Crystal, Space group, Case, Method, Heat of solution of Dy on W's site [eV], Heat of solution of Dy on W's site at saturation [eV], Change of volume by one atom of Dy on W's site [Å³], Binding energy of Dy on W's site with a vacancy [eV]
hexagonal tungsten carbide, "P6̄m2, No. 187", dilute Dy impurity, DFT-r2SCAN, 3.54, 4.84, 7.9, 1.30